{"formula": "the reaction AlH(EtCp)* → Al(EtCp)* + H* on Al/Ir-terminated IrAl(110)", "xc": "optB88-vdW//rev-vdW-DF2", "remark": "the same calculation in rev-vdW-DF2 missed its lab check; DFT didn't follow the whole path", "activation energy from the adsorbed reactant [eV]": 0.67}
{"formula": "the reaction Rh(hfac)* → Rh(CF3C(O)CC(CF3)O)* + H* on Rh(211)", "case": "hfac: hexafluoroacetylacetonate", "xc": "rev-vdW-DF2", "remark": "this method missed its lab check", "activation energy from the adsorbed reactant [eV]": 1.04}
{"formula": "SiH₃_ad → SiH₂_ad + H_ad on PtSi (011) (Si-terminated, axes b < a < c)", "xc": "RPBE//rev-vdW-DF2", "remark": "the saddle has no imaginary mode on a rigid slab", "activation energy from the adsorbed reactant [eV]": 0.95}
{"formula": "MoO(NH₂)* → Mo(NH)(OH)* on the Mo/N-terminated β-Mo₂N(001) surface", "xc": "r2SCAN+rVV10//rev-vdW-DF2", "remark": "the same calculation in rev-vdW-DF2 missed its lab check; a much lower path may exist", "activation energy from the adsorbed reactant [eV]": 2.57}
{"formula": "the reaction CH3N(CH)NH2* → CH3NCH* + NH2* on Ru(0001)", "xc": "optB88-vdW//rev-vdW-DF2", "remark": "the same calculation in rev-vdW-DF2 missed its lab check", "activation energy from the adsorbed reactant [eV]": 0.17}
{"formula": "the reaction Ti(NH2)CpCl2* → TiCp(NH)Cl2* + H* on N/Ti-terminated TiN(100)", "xc": "optB88-vdW//rev-vdW-DF2", "remark": "the same calculation in rev-vdW-DF2 missed its lab check; further bonds break past the saddle", "activation energy from the adsorbed reactant [eV]": 1.25}
{"formula": "reaction AlH(iPr-amd)* → Al(iPr-amd)* + H* on Cu(111)", "case": "iPr-amd: N,N'-diisopropylacetamidinate", "xc": "rev-vdW-DF2", "remark": "this method missed its lab check", "activation energy from the adsorbed reactant [eV]": 0.10}
{"formula": "reaction Ir(acac)(CO)2* → Ir(CH3C(O)CC(CH3)O)(CO)2* + H* on Ir(111) precovered with 7.4 O per nm²", "case": "1.61 nm² cell, acac: acetylacetonate", "xc": "optB88-vdW//rev-vdW-DF2", "remark": "the same calculation in rev-vdW-DF2 missed its lab check on clean surfaces' barriers", "activation energy from the adsorbed reactant [eV]": 1.43, "transition-state energy relative to the gas-phase reactant [eV]": -0.03, "transition-state destabilization relative to the clean surface, both energies referenced to the gas (positive = less stable) [eV]": 1.75}
{"formula": "SiI₂OCH(CH₂N(CH₃)₂)(CH₃)(a) fragmentation to SiIOCH(CH₂N(CH₃)₂)(CH₃)(a) + I(a) on (111)-oriented NiSi₂ with a terminating layer of Si", "xc": "RPBE//rev-vdW-DF2", "activation energy from the adsorbed reactant [eV]": 0.61}
{"formula": "bond scission of adsorbed Mo(CH₃)Cl that gives Mo(CH₃)* and Cl* on molybdenum (110)", "xc": "rev-vdW-DF2", "remark": "this method missed its lab check; an earlier saddle may be higher", "activation energy from the adsorbed reactant [eV]": 0.36}
{"formula": "the reaction SiH3F* → SiH3* + F* on Si-terminated CoSi2(111)", "xc": "optB88-vdW//rev-vdW-DF2", "remark": "the same calculation in rev-vdW-DF2 missed its lab check", "activation energy from the adsorbed reactant [eV]": 0.85, "transition-state energy relative to the gas-phase reactant [eV]": 0.55}
{"formula": "reaction W(C6H6)* → W(cyclo[CCHCHCHCHCH])* + H* on Si-terminated tetragonal WSi2(112)", "xc": "rev-vdW-DF2", "remark": "this method missed its lab check", "activation energy from the adsorbed reactant [eV]": 1.79}
{"formula": "reaction Al(EtCp)I* → AlI* + (EtCp)* on Al/Ni-terminated NiAl(110)", "xc": "RPBE//rev-vdW-DF2", "activation energy from the adsorbed reactant [eV]": 0.72}
{"formula": "loss of one Cl atom from adsorbed Al(CH₃)₂ClI to the surface, forming Al(CH₃)₂I* and Cl*, on Al-terminated Al₃Ti(110)", "xc": "r2SCAN+rVV10//rev-vdW-DF2", "remark": "the same calculation in rev-vdW-DF2 missed its lab check; a lower path, on which other bonds change too, may exist", "activation energy from the adsorbed reactant [eV]": 0.79}
{"formula": "reaction Ru(acac)2(CO)2* → Ru(acac)(CO)2* + acac* on Al-terminated RuAl(100)", "case": "acac: acetylacetonate", "xc": "RPBE//rev-vdW-DF2", "activation energy from the adsorbed reactant [eV]": 0.28, "transition-state energy relative to the gas-phase reactant [eV]": -1.26}
{"formula": "the reaction CH2N* → CH2* + N* on Si-terminated NbSi2(10-12)", "xc": "r2SCAN+rVV10//rev-vdW-DF2", "remark": "the same calculation in rev-vdW-DF2 missed its lab check; the surface itself rearranges", "activation energy from the adsorbed reactant [eV]": 0.94}
{"formula": "surface reaction Co(CH₃CH(CH₃)NCHCNCH(CH₃)CH₃)_ads → Co_ads + CH₃CH(CH₃)NCHCNCH(CH₃)CH₃_ads on Co/Si-terminated CoSi(100)", "xc": "rev-vdW-DF2", "remark": "this method missed its lab check", "activation energy from the adsorbed reactant [eV]": 1.19}
{"formula": "loss of one H atom from adsorbed CH₃OH to the surface, forming CH₂OH* and H*, on Si-terminated Mo₃Si(110)", "xc": "optB88-vdW//rev-vdW-DF2", "remark": "the same calculation in rev-vdW-DF2 missed its lab check; the barrier may be too low, as DFT didn't follow the whole path", "activation energy from the adsorbed reactant [eV]": 1.38, "transition-state energy relative to the gas-phase reactant [eV]": 0.60}
{"formula": "bond-breaking step that turns adsorbed CH₃N(CH)CH₃ into adsorbed CH₃N(C)CH₃ plus hydrogen adatom on Al/Co-terminated CoAl(110)", "xc": "RPBE//rev-vdW-DF2", "remark": "the saddle is mainly another motion than the bond's breaking", "activation energy from the adsorbed reactant [eV]": 0.17}
{"formula": "reaction BC* → B* + C* on Ni/Si-terminated NiSi(111)", "xc": "RPBE//rev-vdW-DF2", "activation energy from the adsorbed reactant [eV]": 1.20}
{"formula": "bond scission of adsorbed WHBr that gives WBr* and H* on tungsten (110)", "xc": "optB88-vdW//rev-vdW-DF2", "remark": "the same calculation in rev-vdW-DF2 missed its lab check", "activation energy from the adsorbed reactant [eV]": 0.62}
{"formula": "the reaction COOH* → CO* + OH* on Ni-terminated δ-Ni2Si(100) (axes b < a < c)", "xc": "r2SCAN+rVV10//rev-vdW-DF2", "remark": "the same calculation in rev-vdW-DF2 missed its lab check", "activation energy from the adsorbed reactant [eV]": 0.29}
{"formula": "SiH₃Cl(ads) → SiH₂Cl(ads) + H(ads) on TiSi₂(111) (C54 phase, Si termination, Cl precoverage 10.3 nm⁻²)", "case": "simulation cell of 1.36 nm² in the surface plane", "xc": "rev-vdW-DF2", "remark": "this method missed its lab check on clean surfaces' barriers; the surface itself rearranges; the layer rearranges into a lower form than its reference; the layer has a lower arrangement that the search missed; counts from the reactant's rearranged layer; the top may be too high, as its layer is in a higher form than the reactant's; may include a further rebuilding of the surface", "activation energy from the adsorbed reactant [eV]": 1.34}
{"formula": "the reaction SiClCH3* → SiCH3* + Cl* on Ni(111)", "xc": "RPBE//rev-vdW-DF2", "activation energy from the adsorbed reactant [eV]": 0.17}